DFT results

Calculations on monoclinic NaSbTeSe in P2/m with PW91 (remark: doubtful: it includes the strain energy of another functional's geometry) yield an energy of mixing ΔE_mix (reference states: NaSbTe2 and NaSbSe2, both in space group R-3m) of 26.10 meV atom⁻¹.